Cu4MnTe4 (I-42m) by PET-OMat-S (machine-learned potential) -> bulk modulus 51 GPa
Ti4Cu9Ag3 (Pm-3m) by EAM (force field) -> bulk modulus 107 GPa
Sn2AsTe (R-3m) by MACE-MPA-0 (machine-learned potential) -> bulk modulus 48 GPa
BeCd4Se4S (No. 82) by DFT-PBEsol -> bulk modulus 58 GPa
Hf3Zr2Se10 (C2/m) by MACE-MPA-0+D3(BJ) (machine-learned potential) -> bulk modulus 30 GPa
Ca2YAg (P4mm) by MACE-MPA-0 (machine-learned potential) -> bulk modulus 27 GPa
TaMn5Al4 (No. 123) by MACE-MPA-0 (machine-learned potential) -> bulk modulus 131 GPa
MgPb3S2Se2 (No. 160) by PET-MAD-S 1.6 (machine-learned potential) -> bulk modulus 56 GPa
BaCuSnSb (Cmcm) by DFT-PBEsol -> bulk modulus 54 GPa
Co11Pb4Si (Pm-3m) by DFT-PBEsol -> bulk modulus 164 GPa
Pd4Au3Al (No. 139) by PET-OMat-S (machine-learned potential) -> bulk modulus 150 GPa
Ca6S2OCl6 (No. 162) by rVV10 -> bulk modulus 29 GPa
PbCdSn2Se4 (No. 12) by DFT-PBEsol -> bulk modulus 57 GPa
AgCu3Al2 (P3m1) by PET-OMAD-S (machine-learned potential) -> bulk modulus 122 GPa
ordered BaLaSb0.5As0.5 (No. 63) by DFT-PBEsol (remark: doubtful: it relaxed to a cell whose proportions differ from the given one's by over 8%) -> bulk modulus 36 GPa
SrRuRhSi2 (I-4m2) by DFT-PBEsol -> bulk modulus 102 GPa
ordered In0.6Al0.4As0.8Sb0.2 (No. 44) by PET-OMAD-S (machine-learned potential) -> bulk modulus 54 GPa
Li3Hg2In3Se3S5 (P1) by DFT-HSE06 -> bulk modulus 41 GPa
FeNi3B2 (C2) by DFT-PBEsol -> bulk modulus 270 GPa
TaPd5Al4 (P4/mmm) by PET-OMat-S (machine-learned potential) -> bulk modulus 157 GPa
HfSnTe2 (No. 99) by r2SCAN+rVV10 -> bulk modulus 44 GPa
Nb2WSi6 (No. 21) by MACE-MPA-0 (machine-learned potential) -> bulk modulus 246 GPa
YLuZn2P2O2 (No. 10) by MACE-MPA-0+D3(BJ) (machine-learned potential) -> bulk modulus 110 GPa
Ru3Pt2Ni (No. 156) by SevenNet-l3i5 (machine-learned potential) -> bulk modulus 268 GPa